Computed values

When substitutional Si replacing Hf at the monoclinic HfO2 (110) twin boundary (substituting on the most compressed Hf site, charge 0, one solute atom per 1.15 nm²) is calculated with r2SCAN (remark: not checked against measurements), the E_seg relative to a substitutional site in bulk HfO2 (negative if bound) is -1.20 eV.